| formula | symmetry | functional | result |
|---|---|---|---|
| La2RhGe3 | P6/mmm | r²SCAN | wavelength (dip in reflectance) 420 nm; reflectance (dip in reflectance) 41 % |
| KAlB14 | Imma | r2SCAN shifted to the HSE06 gap | refractive index at long wavelengths 2.86; electronic permittivity 8.19; refractive index at 589 nm 3.02; birefringence at long wavelengths 0.114; birefringence at 589 nm 0.159; Abbe number 15 |
| Tl₂Pu₂Br₇ | #65 | r2SCAN+U | states at the Fermi level per eV per atom of its element (Tl 6s) 0.001; states at the Fermi level per eV per atom of its element (Tl 6p) 0.005; states at the Fermi level per eV per atom of its element (Pu 6d) 0.046; states at the Fermi level per eV per atom of its element (Pu 5f) 4.03; states at the Fermi level per eV per atom of its element (Br 4p) 0.031 |
| Cs4PoSe | P4/mmm | r2SCAN shifted to the HSE06 gap+SOC | refractive index at 589 nm (across c) 2.16; refractive index at 589 nm (along c) 2.22 |
| TiPtP | #189 | r²SCAN | site moments (Ti) 0.14 μB |
| Cu₄ScSe₄ | #121 | r²SCAN | unscreened plasma energy of free electrons 2.39 eV; lowest plasmon 15.34 eV; sunlight absorbed by an opaque piece 73 %; daylight through a 10 nm film 78 %; width of hyperbolic range 0.00 eV; mean interband ε2 from 800 to 2500 nm 2.8 |
| MgPt₅Zn₂ | #139 | r²SCAN | mean Bader basin volume (Mg) 5.1 Å³; mean Bader basin volume (Pt) 18.6 Å³; mean Bader basin volume (Zn) 9.8 Å³ |
| Pt2Si3 | P63/mmc | r²SCAN | energy of formation -0.54 eV/atom |
| La₂Au₄Ga₃Bi | #115 | r²SCAN | electrons per atom (filled shells, Bi 6p) 3.3; band centre from the Fermi level (filled shells, Bi 6p) -3.60 eV |
| MnCo4Ga3 | R-3m | r²SCAN | electrons per atom (filled shells, Ga 4p) 2.5; band centre from the Fermi level (filled shells, Ga 4p) -4.20 eV |
| Fe3Co | P4/nmm | r²SCAN | reflectance (450 nm) 51 %; reflectance (550 nm) 52 %; reflectance (633 nm) 54 %; reflectance (650 nm) 55 % |
| CaAg₅Sn₂ | #71 | r²SCAN | unscreened plasma energy of free electrons 5.28 eV; least unscreened plasma energy over polarisations 5.10 eV; lowest plasmon 9.37 eV; plasmonic quality −ε1/ε2 at 633 nm 0.57; sunlight absorbed by an opaque piece 35 %; daylight through a 10 nm film 35 % |